Computed values

Formula; Case; Functional; Remark; Result
bare Ge(100), with buckled dimers (p(2×2)); one impact of a neutral 50 eV Ar atom, incident along the normal, on a line that passes 0.78 Å from Ge 3.0 Å below the top and 1.28 Å from Ge 4.4 Å below the top, slab at 0 K, depths below the host's highest atom, negative above it; r2SCAN molecular dynamics; one trajectory, not a mean; "shortest projectile–atom distance in the 0.8 fs snapshot 3.88 angstrom; shortest projectile–atom distance in the 5 fs snapshot 3.54 angstrom; shortest projectile–atom distance in the 9.2 fs snapshot 3.28 angstrom; shortest projectile–atom distance in the 13.4 fs snapshot 2.80 angstrom; shortest projectile–atom distance in the 17.6 fs snapshot 2.40 angstrom; shortest projectile–atom distance in the 22 fs snapshot 2.13 angstrom"
corundum (alumina); Nb(Al) defect, charge 0, spin 1, about C3 symmetry, nucleus: O with 3 Al at 1.82 to 1.97 Å and 1 Nb at 2.04 Å, 2.04 Å from the atom with the most spin, mean of 3 alike; PBEsol on HSE06 geometries; -; "a_iso(¹⁷O) 2.35 MHz; anisotropic ¹⁷O hyperfine coupling constant b (A∥ = a + 2b) 2.14 MHz; ¹⁷O nuclear quadrupole coupling e²Qq/h 1.84 MHz; Voronoi spin population of the atom 0.093 electrons"
zinc-blende ZnS(110) with 1 ML of H2S (one per surface Zn), one-third dissociated into SH and H; band of the Mo-S stretch of S bonded to Mo and Zn (one mode per cell) at the reacting site after the step S-H* + MoO2Cl2 → S-MoO2Cl* + HCl, computational cell 1.2 nm² in area; PBEsol; the product may have lower forms; harmonic vibrational frequency 459 cm^-1
additional manganese atom in the amorphous Al2O3 matrix; total cell charge 0, mean over cells of the lowest-energy site; r²SCAN; "not checked against measurements; a learned potential made the glass; an electronic state is unsure"; "insertion energy relative to bulk Mn 2.46 eV; solution energy with a gas-phase Mn atom as reference -0.76 eV"